With DFT (PBE), we obtain for AlB2Os5W2 in P4/mbm a density ρ of 17.70 g/cm3, an energy above the convex hull of competing phases of 11 meV atom⁻¹, a cohesion energy of 7.70 eV per atom and a density of states at the Fermi level of 0.27 per eV per atom.
With r2SCAN meta-GGA, we obtain for layered double perovskite BaCo2O6Y a density ρ of 6.61 g/cm3 and a cohesion energy of 5.43 eV per atom.
Calculations on Tl3Al2F9·2H2O in C2 with r2SCAN meta-GGA yield a density ρ of 5.32 g/cm3, an energy above the convex hull of competing phases of 23 meV atom⁻¹ and a cohesion energy of 4.26 eV per atom.
With r2SCAN meta-GGA, we obtain for CsFeO3 in Pbcm a density ρ of 4.14 g/cm3, an energy above the convex hull of competing phases of 81 meV atom⁻¹ and a cohesion energy of 4.20 eV per atom.